| formula | system | method | remark | shortest distance from the molecule's Hf to an inhibitor's O [Å] | height of the precursor's Hf above the undisturbed layer's top heavy atom [Å] | net Bader charge of the adsorbed molecule [e] |
|---|---|---|---|---|---|---|
| amorphous SiO$_{2}$ with 4.1 OH/nm² | HfCl4 adsorbed on a full inhibitor layer of benzoic acid (bound by PhCOOH + OH* → C7H5O2* + H2O; 3.4 per nm²), less one molecule per cell,, 1.45 nm² cell | r2SCAN+rVV10 | one patch of a glass that a learned potential made; the slab has a lower form | 2.20 | -1.4 | -0.10 |